First-principles data

| formula | system | functional | remark | result |
|---|---|---|---|---|
| ZrO2, tetragonal, S.G. P42/nmc, 6.25% of cation sites occupied by Ge | clamped to the polar phase's (111) plane at -2% biaxial strain, in its own lowest orientation, one quasi-random Zr30Ge2O64 cell | DFT-LDA | the same calculation in r2SCAN+rVV10 missed its lab check | mean static dielectric constant at fixed strain 36.3; static ε^S33 in the film frame, fourfold axis at ~55° to the film normal 44.9; minimum principal static dielectric constant (clamped, constant strain) 20.1; intermediate principal low-frequency dielectric constant at constant strain, ionic plus electronic 34.1; largest principal static εr at constant strain 54.7 |
| Ho-doped, O-deficient tetragonal Hf0.5Zr0.5O2 (P42/nmc) with Ho on 6.25% of cation sites and compensating vacancies on 1.56% of O sites | stress-free, one quasi-random Hf15Zr15Ho2O63 cell | r2SCAN meta-GGA | the same calculation in r2SCAN+rVV10 missed its lab check | mean static dielectric constant at fixed strain 59.8; minimum principal static dielectric constant (clamped, constant strain) 20.5; intermediate principal low-frequency dielectric constant at constant strain, ionic plus electronic 67.5; largest principal static εr at constant strain 91.5 |
| Hf0.5Zr0.5O2, tetragonal, S.G. P42/nmc, 3.12% of cation sites occupied by Si | stress-free, one quasi-random Zr16Hf15SiO64 cell | DFT (PBEsol) | the same calculation in r2SCAN+rVV10 missed its lab check; functionals disagree widely | mean static dielectric constant at fixed strain 52.1; minimum principal static dielectric constant (clamped, constant strain) 21.0; intermediate principal low-frequency dielectric constant at constant strain, ionic plus electronic 66.5; largest principal static εr at constant strain 68.9 |
| Ga-Nb co-doped m-ZrO2 (P21/c), 3.12 cat% Ga and 3.12 cat% Nb | stress-free, one quasi-random Zr30GaNbO64 cell | HSE06 hybrid DFT | - | mean static dielectric constant at fixed strain 19.8; minimum principal static dielectric constant (clamped, constant strain) 16.7; intermediate principal low-frequency dielectric constant at constant strain, ionic plus electronic 20.5; largest principal static εr at constant strain 22.3 |
| Er-doped polar orthorhombic ZrO2 (Pca2₁) with Er on 6.25% of cation sites and charge-compensating vacancies on 1.56% of O sites | stress-free, one quasi-random Zr30Er2O63 cell | HSE06 hybrid DFT | - | mean static dielectric constant at fixed strain 25.0; εa at fixed strain (static, long axis) 20.9; static relative permittivity εr along the b axis at constant strain 26.2; static dielectric tensor component ε33 at fixed strain, with 3 along the polar axis c 27.8 |
| polar orthorhombic Hf0.5Zr0.5O2 (space group Pca2₁) | (101) film at -1% biaxial strain, one quasi-random Hf16Zr16O64 cell | r2SCAN meta-GGA | not checked against measurements | mean static dielectric constant at fixed strain 22.9; static dielectric constant normal to the film at fixed strain 22.8; average high-frequency dielectric constant ε∞ 4.88; εa at fixed strain (static, long axis) 20.2; static relative permittivity εr along the b axis at constant strain 24.3; static dielectric tensor component ε33 at fixed strain, with 3 along the polar axis c 24.2 |
| P21/c monoclinic phase of Hf0.5Zr0.5O2 with Y dopants at 6.25% of cation sites and charge-neutralizing O vacancies at 1.56% of sites | clamped to the polar phase's (001) plane at -1% biaxial strain, in its own lowest orientation, one quasi-random Hf15Zr15Y2O63 cell | DFT (PBEsol) | not checked against measurements | mean static dielectric constant at fixed strain 18.4; static relative permittivity perpendicular to the film plane, strain held fixed, long axis along the normal and twofold axis lying in the plane 16.0; average high-frequency dielectric constant ε∞ 5.06; minimum principal static dielectric constant (clamped, constant strain) 15.7; intermediate principal low-frequency dielectric constant at constant strain, ionic plus electronic 19.5; largest principal static εr at constant strain 20.2 |
| rutile TiO2 with 2 Sc for Ti and 1 O vacancy in 16 formula units | lowest arrangement found, stress-free, space group P1, the ideal rutile cell's axes a ≤ b, single domain at 0 K and fixed strain | DFT-LDA | the same calculation in r2SCAN+rVV10 missed its lab check; the rutile cell can't hold a distortion that may lower it; a very soft mode makes the permittivity uncertain along one axis; the cell is polar, so this may be a frozen ferroelectric's response; undoped rutile TiO2 comes out much too soft | average static dielectric constant 188; total (electronic + ionic) dielectric constant along a 70.1; static εr along b 70.6; total (ionic + electronic) dielectric constant in the c direction 423 |
| rutile TiO2 with 1 Ti replaced by Ge in a supercell of 8 formula units | (101) film clamped to the lattice of MoO2, space group P1, the ideal rutile cell's axes, single domain at 0 K and fixed strain | DFT (PBEsol) | the same calculation in r2SCAN+rVV10 missed its lab check; the cell is polar, so this may be a frozen ferroelectric's response; undoped rutile TiO2 comes out much too soft | average static dielectric constant 96.2; static out-of-plane permittivity 93.8; total (electronic + ionic) dielectric constant along a 81.8; static εr along b 85.3; total (ionic + electronic) dielectric constant in the c direction 122 |
| tetragonal polymorph of ZrO2 (P42/nmc) | clamped to the polar phase's (001) plane at -2% biaxial strain, in its own lowest orientation | r2SCAN+rVV10 | this method missed its lab check | mean static dielectric constant at fixed strain 38.5; static permittivity normal to the film at fixed strain, with its fourfold axis in the film's plane 52.7; minimum principal static dielectric constant (clamped, constant strain) 18.3; intermediate principal low-frequency dielectric constant at constant strain, ionic plus electronic 44.5; largest principal static εr at constant strain 52.7 |
| tetragonal P42/nmc HfO2 with Gd and Nb substituting 12.5% and 12.5% of the cations, respectively | stress-free, one quasi-random Hf24Gd4Nb4O64 cell | DFT-LDA | the same calculation in r2SCAN+rVV10 missed its lab check; the tetragonal cell is distorted, and is tetragonal only on average | mean static dielectric constant at fixed strain 35.3; minimum principal static dielectric constant (clamped, constant strain) 24.4; intermediate principal low-frequency dielectric constant at constant strain, ionic plus electronic 37.8; largest principal static εr at constant strain 43.8 |
| polar orthorhombic (Pca21) Hf0.75Zr0.25O2 with Ga on 6.25% of the cation sites and compensating vacancies on 1.56% of the O sites | stress-free, one quasi-random Hf23Zr7Ga2O63 cell | r2SCAN+rVV10 | - | mean static dielectric constant at fixed strain 23.1; εa at fixed strain (static, long axis) 19.5; static relative permittivity εr along the b axis at constant strain 23.8; static dielectric tensor component ε33 at fixed strain, with 3 along the polar axis c 25.9 |